{"compound": "Ni2InSb", "space_group": "Pmn21", "method": "PBEsol", "lattice constant a [Å]": 3.843, "lattice constant b [Å]": 6.098, "lattice constant c [Å]": 5.478, "density [g/cm³]": 9.158, "mean distance to the nearest neighbour [Å]": 2.560, "shortest distance from Sb to its first shell of neighbours [Å]": 2.511}
{"compound": "CrTa2O7", "space_group": "Cm", "method": "PBE+U", "lattice constant a [Å]": 20.35, "lattice constant b [Å]": 3.870, "lattice constant c [Å]": 11.94, "β of the conventional cell [°]": 120.4}
{"compound": "Ti3MoN2", "space_group": "Imm2", "system": "-1.5% [010] uniaxial strain", "method": "r²SCAN", "lattice constant a [Å]": 4.201, "lattice constant b [Å]": 4.117, "lattice constant c [Å]": 8.586, "density [g/cm³]": 5.984, "mean distance to the nearest neighbour [Å]": 2.030, "shortest distance from N to its first shell of neighbours [Å]": 1.987}
{"compound": "SrCaCd4Sb4", "space_group": "C2/m", "method": "r²SCAN", "lattice constant a [Å]": 17.53, "lattice constant b [Å]": 4.720, "lattice constant c [Å]": 8.162, "density [g/cm³]": 5.912, "mean distance to the nearest neighbour [Å]": 2.964, "β of the conventional cell [°]": 117.7}